Calculated properties

a ferroelectric o-phase (Pca21) Hf0.5Zr0.5O2 (001) layer between two grounded Ti-terminated TiN (111) contacts (8 cation layers thick, ordered alloy, rock-salt TiN strained to match the film, abrupt interfaces, single domain, polarization referenced to cubic fluorite, 1/2 extra F per outermost cation at the top interface, polarization pointing away from that interface) was studied in r2SCAN+rVV10 (remark: not checked against measurements), where its fraction of the bulk out-of-plane polarization retained at the center of the film equals 97 %. Within HSE06 hybrid DFT, C on O's site in β-Ga2O3 (C2/m) (charge +3, spin 1/2, on the O site with 3 Ga at a mean 1.91 Å, about C1 symmetry, nucleus: O with 1 C at 1.37 Å and 2 Ga at 1.94 to 2.20 Å, 1.37 Å from the atom with the most spin) (remark: this charge is never the stable one) is found to have a ¹⁷O A-tensor eigenvalue of smallest magnitude of 5.73 MHz, an oxygen-17 hyperfine interaction tensor eigenvalue with the middle absolute value of 7.36 MHz, a ¹⁷O principal hyperfine coupling constant (largest in magnitude) of -38.2 MHz and an A_iso^core(¹⁷O) of 10.4 MHz. The reaction CH4(g) + H* → CH3* + H2(g) (exchange with a surface group; the two bonds swap partners) at a surface Si atom at a step's edge on stepped H-terminated 4H-SiC(000-1) surface with bilayer-high steps (2.62 nm² slab cell) was studied in RPBE//r2SCAN+rVV10 (remark: not checked against measurements), where its adsorption energy prior to reaction, negative for binding equals 0.09 eV, its energy change on going from the separated reactants to the separated products equals 0.69 eV, its reaction energy from separated reactants to adsorbed products, before desorption equals 0.70 eV and its desorption energy of the volatile product equals -0.02 eV. an interstitial O2 molecule in amorphous In-Ga-Zn oxide (In:Ga:Zn = 1:4:1) (void-adjacent site where it sits as triplet O2 in charge state 0, neither O bonded to a metal) was studied in DD-PBE0 (remark: a learned potential made the glass; not checked against measurements, and a related check on crystals missed; one site in one model), where its (0/−2) defect level below the bottom of the conduction band equals 1.28 eV, its (0/−1) defect level below the bottom of the conduction band equals 1.45 eV and its (−1/−2) defect level below the bottom of the conduction band equals 1.11 eV. the appearance of H⁺ from gaseous H2S2 under electron impact (co-products: HSS + 2 e⁻) (parent molecule: disulfane) was studied in r2SCAN-D4//ωB97X-D3(BJ) (remark: not checked against measurements), where its thermodynamic threshold energy at 0 K equals 16.54 eV. The reaction Ge-S + HF → Ge-F + H-S of one molecule with one Ge-S bond in amorphous GeS2 (at one 2.23 Å bond picked as typical, with the attacked Ge bonded to 4 S, and the leaving S to 2 Ge at an angle of 109° to the bond) was studied in rev-vdW-DF2 on r2SCAN+rVV10 geometries (remark: the same calculation in r2SCAN+rVV10 missed its lab check on reaction energies; a learned potential made the glass), where its energy change on reaction, starting from the free gas and the gas-free glass (negative when favoured) equals 0.22 eV. ZnO (P63mc, #186) (wurtzite-type, stretched along [10-10] with transverse and shear stresses relaxed to zero) was studied in r2SCAN meta-GGA, where its E_strain at tensile strain ε = 13.8% equals 85.3 meV atom⁻¹, its E_strain at tensile strain ε = 14.5% equals 94.0 meV atom⁻¹ and its E_strain at tensile strain ε = 15% equals 99.9 meV atom⁻¹. Within DLPNO-CCSD(T)/CBS//B3LYP-D4 plus ωB97M-V/SMD solvation, the aqueous reaction H2O + SiH2(OH)(PH2) → SiH2(OH)2 + PH3 (undissociated molecules at 1 mol/L in pure water, no explicit solvent) (remark: checked against only a few measurements) is found to have a free energy of reaction ΔGr (T = 25 °C) of -85.4 kJ/mol. the Ca vacancy on the Ca-terminated C15-Al2Ca(111) surface (lowest-energy displacement pattern found for the top atoms in the termination's own unit cell) was studied in DFT (PBEsol) (remark: the same calculation in r2SCAN missed its lab check on pure metals' adatoms; this form of the face wouldn't be stable in equilibrium), where its barrier height for migration equals 0.52 eV and its effective diffusion barrier, formation energy plus migration barrier, stoichiometric crystal at 300 °C equals 0.81 eV. Within r2SCAN+rVV10, the reaction [C4H11O3Si]* + Ru(tmm)(CO)3 → [C4H11O3Si]Ru(tmm)(CO)2* + CO (Ru(tmm)(CO)3 = tricarbonyl(trimethylenemethane)ruthenium) at a full inhibitor layer of butyltrihydroxysilane (bound by Si(nBu)(OH)3 → SiC4H11O3* + H*; 2.8 per nm²) on SiOCH, modeled as methylated amorphous SiO2 with 2.8 Si-CH3 and 1.4 OH per nm² (lateral cell area: 1.45 nm²) (remark: not checked against measurements; one patch of a glass that a learned potential made; the slab may have a lower form) is found to have a reaction energy to the adsorbed products, relative to the separated reactants of 0.84 eV and a ΔEr for non-interacting reactants going to non-interacting products of 0.98 eV. Within DFT (PBEsol), hexagonal wurtzite Al0.67Sc0.33N with 4.17% anion-site As doping (stress-free, Al32Sc16N46As2 SQS supercell, one configuration) (remark: the same calculation in r2SCAN+rVV10 missed its lab check) is found to have a high-frequency dielectric constant perpendicular to the c axis of 5.70 and an electronic contribution-only relative permittivity ε∞,33, 3 ∥ c of 6.20. Within transition-state theory on rev-vdW-DF2//r2SCAN+rVV10, the reaction Mo(CO)6 → Mo(CO)5* + CO* at a full inhibitor layer of butylphosphonic acid (bound by BuPO3H2 → PC4H10O3* + ½ H2; 5.9 per nm²), less one molecule per cell, on Mo(110) (clean surface) (A = 1.54 nm², P = 10 Pa) (remark: not checked against measurements; from a constrained structure, not a true saddle; the reference layer relaxed to a lower form; with estimated vibrations) is found to have a log10 k_fwd (k_fwd in s⁻¹, adsorbed reactant) at 250 °C of -60.8. Within rev-vdW-DF2, solid Ba(diglyme)(C2H12B2N)2 (C2H12B2N has SMILES [BH3-][N+]([BH3-])(C)C) (molecular crystal, space group Pnma, 4 formula units per primitive cell, hypothetical packing copied from the Ca analogue) is found to have a mass per unit volume of 1.274 g/cm^3, a min(a, b, c) of 10.350 angstrom, a middle lattice constant of 11.113 angstrom and a greatest of the three unit-cell edge lengths of 18.807 angstrom. Within B2GP-PLYP-D3(BJ)//ωB97X-D3(BJ), gaseous ZrCl3I (name: trichloroiodozirconium) is found to have an ionization energy without geometry relaxation of 10.16 eV. Within B2GP-PLYP-D3(BJ)//ωB97X-D3(BJ), the gas-phase ion-pair formation e⁻ + [Cu(iPr-amd)]2 → Cu(iPr-amd)⁺ + Cu(iPr-amd)⁻ (rearranged) + e⁻ (iPr-amd: N,N'-diisopropylacetamidinato) (remark: not checked against measurements) is found to have a thermodynamic threshold energy at 0 K of 10.49 eV. Within LAK on r2SCAN geometries, an O atom (bonded to 1 In, 1 Ga and 1 Zn; 3.77 Å from the defect) at interstitial H (charge -1; as H on metal; nearest metals Zn at 1.8 Å, In at 2.0 Å, Ga at 2.8 Å, Ga at 3.1 Å and In at 3.2 Å) in InGaZnO4 in the amorphous phase (remark: such values missed their lab check; a learned potential made the glass; usually not the lowest form at this charge; the sign means little, as η is near 1) is found to have a C_Q(¹⁷O) of -3.18 MHz. the gas-phase addition MoO2(acac)2 + H2 → MoH(O)(acac)2(OH) (acac: acetylacetonate) was studied in transition-state theory with Eckart tunneling on r2SCAN-D4//ωB97X-D3(BJ) (remark: not checked against measurements; may be far slower at low pressure), where its log10 of the high-pressure-limit rate constant (cm³ molecule⁻¹ s⁻¹) at 100 °C equals -39.3, its log10 of the high-pressure-limit rate constant (cm³ molecule⁻¹ s⁻¹) at 200 °C equals -33.9, its log10 of the high-pressure-limit rate constant (cm³ molecule⁻¹ s⁻¹) at 300 °C equals -30.3 and its log10 of the high-pressure-limit rate constant (cm³ molecule⁻¹ s⁻¹) at 400 °C equals -27.7. Within r2SCAN+rVV10, the reaction Al-O + H2S → Al-SH + H-O of one molecule with one Al-O bond in Al2O3 glass (one typical bond, r = 1.77 Å, θ(Al–O–Al) = 127°/130° to it, nearest neighbors of attacked Al: 5 O, of leaving O: 3 Al) (remark: a learned potential made the glass) is found to have a calculated Eg (Γ point, unreacted cell without the molecule) of 4.36 eV. monoclinic (P21/c) HfO2 with Sn on 3.12% of the cation sites and uncompensated vacancies on 3.12% of the O sites (stress-free, one quasi-random Hf31SnO62 cell) was studied in DFT (PBEsol) (remark: not checked against measurements), where its orientationally averaged static dielectric constant, clamped cell equals 18.6, its direction-averaged optical permittivity equals 5.20, its lowest eigenvalue of the clamped static dielectric tensor equals 15.5, its median principal value of the static relative permittivity tensor, constant strain equals 19.4 and its maximum principal value of the clamped static dielectric tensor (constant strain) equals 20.8. Within HSE06 hybrid DFT, N substituting for O (NO) in zircon-type ZrSiO4 (charge 0, spin 1/2, about Cs symmetry, nucleus: N with 1 Si at 1.71 Å and 2 Zr at 2.19 to 2.28 Å, part of the defect and with the most spin) is found to have a ¹⁴N isotropic hyperfine coupling constant of 21.6 MHz, a nitrogen-14 anisotropic hyperfine parameter (A∥ − a)/2 of 38.4 MHz, a ¹⁴N NQCC of 6.01 MHz, an EFG asymmetry parameter η of 0.23, a Voronoi spin population of the atom of 0.869 electrons and a PAW-sphere s spin population of the atom of 0.018 electrons. Within DFT-LDA, h-BN-like Al0.67Sc0.33N with 6.25% Ge and 2.08% compensating vacancies on the cation sublattice, constrained to be planar (stress-free, Al28Sc16Ge3N48 SQS supercell, one configuration) (remark: not checked against measurements) is found to have an energy above the wurtzite phase of 56.6 meV per formula unit. Within ωB97M-V//ωB97X-D3(BJ), the gas-phase dissociation SiI(OMe)2⁺ → Si(OMe)2 + I⁺ (remark: not checked against measurements) is found to have a ΔE of dissociation at 0 K of 4.97 eV. Within harmonic transition-state theory on r2SCAN+rVV10//rev-vdW-DF2, the CH3NC(CH2)NCH3* + O* → CH3NC(CH2)NCH2* + OH* step on the (10-11) surface of Ru (remark: the same calculation in rev-vdW-DF2 missed its lab check on barriers) is found to have a base-10 logarithm of the per-site forward rate constant in s⁻¹ at 200 °C and unit coverages of -1.2, a base-10 logarithm of the per-site forward rate constant in s⁻¹ at 300 °C and unit coverages of 1.2, a base-10 logarithm of the per-site forward rate constant in s⁻¹ at 400 °C and unit coverages of 2.9 and a log10 of the reverse rate coefficient in s⁻¹ per surface site at 300 °C, for unit coverages of the reacting species of 3.9. Within r2SCAN+rVV10, substrate-free 1L h-BN with one adsorbed Si atom is found to have a most stable charge state for EF at midgap of 0.00 e. Within RPA@PBEsol//r2SCAN+rVV10, H2O adsorbed on amorphous HfO2 with 6.7 OH per nm² (coverage 0.84 per nm², intact) (remark: not checked against measurements; one small patch, and a learned potential made the glass) is found to have an adsorption energy (negative if bound) of -0.77 eV. Within ωB97X-D3(BJ), the reactant complex of the gas-phase insertion CuCl + SiCl2 → Cu(SiCl3) (singlet) is found to have a relative entropy at 298 K and 1 bar (vs. separated reactants) of -146.6 J/(mol K) and a net charge of the first reactant fragment from Hirshfeld population analysis of -0.17 e. Within r2SCAN-D4//ωB97X-D3(BJ), the gas-phase dissociative ionization e⁻ + ZnH(SiMe3) → ZnH⁺ + SiMe3 + 2 e⁻ (remark: not checked against measurements) is found to have a thermodynamic threshold energy at 0 K of 10.79 eV. Within RPBE//r2SCAN+rVV10, the removal of one surface atom as AlCl3(g) on Al(110) + 4.4 Cl/nm² (adsorbed on the bare surface) (lateral cell area of 0.90 nm²) (remark: not checked against measurements; an upper bound) is found to have a removal energy of the most easily removed site found, with surface species providing any ligands of 0.61 eV. Within a collision-limit estimate on ωB97M(2)//PBE0-D3(BJ), the gas-phase reaction SnMe3Br → SnMe3 + Br (remark: not checked against measurements) is found to have an upper bound on log10(k∞/s⁻¹) at 200 °C of -23.4, an upper bound on log10(k∞/s⁻¹) at 300 °C of -16.4 and an upper bound on log10(k∞/s⁻¹) at 400 °C of -11.5. Within HSE06+rVV10 on r2SCAN+rVV10 geometries, single V atom on free-standing ML 1H-WS2 with one empty S column (remark: not checked against measurements) is found to have an activation energy for penetration of the sheet from the site where it lands of 3.62 eV. Within r2SCAN meta-GGA, an In atom (bonded to 5 O at 2.09 to 2.19 Å) in In2O3 in the amorphous phase (quenched sample no. 2, free of defects) (remark: such values missed their lab check, which had only other elements; a learned potential made the glass; the sign means little, as η is near 1) is found to have a ¹¹⁵In quadrupole coupling C_Q (eQV_zz/h) of -147 MHz and an EFG asymmetry parameter η of 0.96. the reaction Al(CH3CH(CH2)CH3)2(Cp)* → Al(CH3CH(CH2)CH3)2* + (Cp)* on Al-terminated θ-CuAl2(001) was studied in harmonic transition-state theory on RPBE//rev-vdW-DF2 (remark: an earlier saddle may be higher; no saddle was found on the path; the reactant is unbound in this method, so this means little), where its log10(k1/s⁻¹), forward step, T = 200 °C equals 13.0, its log10(k1/s⁻¹), forward step, T = 300 °C equals 13.1 and its log10(k1/s⁻¹), forward step, T = 400 °C equals 13.1.